First-principles data

hexagonal KYPo2 [P6_3/mmc] | SG4 | conduction-band effective mass: 0.48 mₑ
Zn2SnSe2S2 [C2] | PBEsol+U | conduction-band effective mass: 0.19 mₑ
monoclinic Sc2In2YN5 [C2/m] | DFT-r2SCAN | conduction-band effective mass: 0.52 mₑ
triclinic In2LuAlSe2S4 [P1] | DFT-r2SCAN | conduction-band effective mass: 0.22 mₑ
orthorhombic CsLiHgTe2 [Cmme] | DFT-r2SCAN (remark: doubtful) | conduction-band effective mass: 0.53 mₑ
orthorhombic Ga2Al3N5 [Imm2] | rMGGAC (remark: doubtful: the run may have ended in a false, metastable or unconverged electronic or spin state) | conduction-band effective mass: 0.38 mₑ
AcScSO6 [P312] | DFT-r2SCAN | conduction-band effective mass: 0.56 mₑ
Ra3Sr3Se2O4 [P-1] | DFT-r2SCAN | conduction-band effective mass: 0.34 mₑ